{"formula": "amorphous InGaZnO4 (cooled at 3 K/ps)", "case": "O atom (neighbours Ga at 1.99 Å (which has 5 O), Ga at 2.15 Å (6 O), In at 2.22 Å (6 O), In at 2.28 Å (5 O); 2.72 Å from the defect) at an O vacancy (charge +1; the missing O was bonded to 3 In and 1 Zn; nearest metals In at 2.1 Å, Zn at 2.2 Å, In at 2.6 Å, In at 3.1 Å and In at 3.3 Å)", "xc": "LAK on r²SCAN geometries", "remark": "not checked against measurements; a learned potential made the glass; it may ionize in a larger cell; this form is never the stable one in HSE06", "isotropic ¹⁷O hyperfine coupling [MHz]": -58.6, "principal ¹⁷O hyperfine value (smallest in size) [MHz]": -53.2, "principal ¹⁷O hyperfine value (middle in size) [MHz]": -53.4, "principal ¹⁷O hyperfine value (largest in size) [MHz]": -69.3}